Calculated properties

Sr2HfSnO6 (P4/m) | PBE | static εr: 41.7
orthorhombic ZrSi2 (Fddd, orthorhombic), +1.5% biaxial strain in the (001) plane | PBEsol | cell parameter a: 5.139 Å | b: 8.717 Å | unit cell dimension c: 8.900 Å | mass density: 4.911 g/cm^3 | average nearest-neighbor distance ⟨dNN⟩: 2.648 Å | minimum first-shell coordination distance d_min of Zr: 2.699 Å; vs measured: unstrained ZrSi2 (Cmcm): density 4.9 g/cm³ (theoretical density)